Calculations on Ba<sub>2</sub>CrMoO<sub>6</sub> in #139 with r²SCAN+U yield a valence-band hole effective mass within the ab plane of 1.3 mₑ.

Calculations on Li3(NH)(NH2) in Pm with r²SCAN yield an effective hole mass parallel to b of 0.77 mₑ and a hole effective mass along the a axis of 5.5 mₑ.

With r²SCAN, we obtain for Cu<sub>7</sub>P<sub>12</sub>S<sub>9</sub>Cl<sub>7</sub> in #186 a valence-band hole effective mass within the ab plane of 4.2 mₑ and a hole mass parallel to the c-axis of 2.3 mₑ.

Calculations on palmierite-type K<sub>2</sub>Sr(SO<sub>4</sub>)<sub>2</sub> with r²SCAN yield a valence-band hole effective mass within the ab plane of 5.5 mₑ and a hole mass parallel to the c-axis of 28 mₑ.

Calculations on MgTi<sub>2</sub>O<sub>5</sub> in #4 with r²SCAN yield an effective hole mass parallel to b of 1.4 mₑ, an effective hole mass along a direction tilted 3° from the normal to the b–c plane of 5.6 mₑ and a m<sub>h</sub> at 3° to [001] of 18 mₑ.

Calculations on Bi2IrS4Br in C2/m with r²SCAN+rVV10 yield a hole eff. mass (3° from [101]) of 0.31 mₑ, an effective hole mass parallel to b of 0.51 mₑ and a hole eff. mass (10° from [10−1]) of 1.3 mₑ.

With r²SCAN+rVV10, we obtain for C<sub>5</sub>H<sub>16</sub>Cl<sub>2</sub>O<sub>9</sub>P<sub>2</sub>Zn in #2 a m<sub>h</sub> at 3° to [001] of 9.9 mₑ, a hole effective mass at 17° from the b axis of 31 mₑ and an effective hole mass along a direction tilted 17° from the normal to the b–c plane of 36 mₑ.

Calculations on Na<sub>2</sub>LiNpCl<sub>8</sub> in #10 with r²SCAN+rVV10 yield a hole eff. mass (20° from a) of 4.4 mₑ, a m<sub>h</sub>* (20° from c*) of 21 mₑ and an effective hole mass parallel to b of 43 mₑ.

With r²SCAN+rVV10, we obtain for ordered Cs<sub>0.25</sub>Rb<sub>0.75</sub>H in #139 a valence-band hole effective mass within the ab plane of 0.87 mₑ and a hole mass parallel to the c-axis of 1.2 mₑ.

Calculations on ZrSnO<sub>3</sub> in #148 with r²SCAN+rVV10 yield a valence-band hole effective mass within the ab plane of 0.53 mₑ and a hole mass parallel to the c-axis of 0.83 mₑ.

With r²SCAN+rVV10, we obtain for K<sub>2</sub>Y<sub>4</sub>Sn<sub>2</sub>S<sub>11</sub> in #130 a valence-band hole effective mass within the ab plane of 3.1 mₑ and a hole mass parallel to the c-axis of 1.1 mₑ.

Calculations on Ag<sub>2</sub>SnSe<sub>3</sub> in #43 with r²SCAN+rVV10 yield an effective hole mass parallel to b of 0.76 mₑ, a hole mass parallel to the c-axis of 0.99 mₑ and a hole effective mass along the a axis of 2.2 mₑ.

Calculations on C<sub>19</sub>H<sub>14</sub>O<sub>2</sub>S<sub>3</sub> in #2 with r²SCAN+rVV10 yield a hole eff. mass (9° from [1−11]) of 4.2 mₑ and a hole eff. mass (14° from a) of 43 mₑ.

With r²SCAN+U, we obtain for Gd<sub>2</sub>MgCoO<sub>6</sub> in #148 a valence-band hole effective mass within the ab plane of 4.4 mₑ and a hole mass parallel to the c-axis of 0.71 mₑ.

With r²SCAN+U, we obtain for wolframite-type NiMoO<sub>4</sub> a m<sub>h</sub>* (8° from c*) of 2.8 mₑ, a hole eff. mass (8° from a) of 4.1 mₑ and an effective hole mass parallel to b of 7.9 mₑ.

Calculations on CeTh2N4 in Pbam with r²SCAN yield a hole mass parallel to the c-axis of 1.2 mₑ, a hole effective mass along the a axis of 1.6 mₑ and an effective hole mass parallel to b of 2.4 mₑ.

Calculations on C<sub>14</sub>H<sub>10</sub>O<sub>4</sub>S<sub>2</sub> in #15 with r²SCAN+rVV10 yield a m*<sub>h</sub> (∥ [10−1]) of 1.6 mₑ and an effective hole mass parallel to b of 2.0 mₑ.

With r²SCAN+U, we obtain for Ba<sub>2</sub>Fe<sub>2</sub>O<sub>5</sub> in #15 an effective hole mass along a direction tilted 11° from the normal to the b–c plane of 2.6 mₑ, a m<sub>h</sub> at 11° to [001] of 10 mₑ and an effective hole mass parallel to b of 26 mₑ.

Calculations on MgAl2Se4 in R-3m with r²SCAN+rVV10 yield a valence-band hole effective mass within the ab plane of 1.5 mₑ.

Calculations on ordered BeTe<sub>0.5</sub>Se<sub>0.5</sub> in #115 with r²SCAN yield a valence-band hole effective mass within the ab plane of 0.36 mₑ and a hole mass parallel to the c-axis of 0.52 mₑ.

With r²SCAN, we obtain for Ba<sub>2</sub>PaOsO<sub>8</sub> in #2 a hole mass parallel to the c-axis of 0.82 mₑ, an effective mass of holes normal to the (010) plane of 37 mₑ and a hole eff. mass (15° from a) of 43 mₑ.

With r²SCAN+U+rVV10, we obtain for KYVBr<sub>6</sub> in #163 a valence-band hole effective mass within the ab plane of 27 mₑ and a hole mass parallel to the c-axis of 23 mₑ.

With r²SCAN+rVV10, we obtain for C<sub>11</sub>H<sub>20</sub>AuClN<sub>2</sub> in #15 an effective hole mass parallel to b of 13 mₑ, a hole eff. mass (15° from [10−1]) of 13 mₑ and a hole eff. mass (17° from [101]) of 17 mₑ.

Calculations on Nb<sub>12</sub>O<sub>29</sub>(SeO<sub>4</sub>) in #5 with r²SCAN yield an effective hole mass parallel to b of 3.4 mₑ and a m<sub>h</sub> at 7° to [001] of 23 mₑ.